diamond cubic Si, sulfur–vacancy pair (V_Si–S_Si), charge -1, spin 1/2, about Cs symmetry, nucleus: Si with 3 Si at 2.36 to 2.43 Å, with the most spin, mean of 2 alike by HSE06 (remark: sensitive to the k-mesh) → atomic spin population (Voronoi partitioning) 0.242 electrons, s contribution to the site's PAW-sphere spin magnetisation 0.057 electrons, PAW-sphere p spin population of the atom 0.065 electrons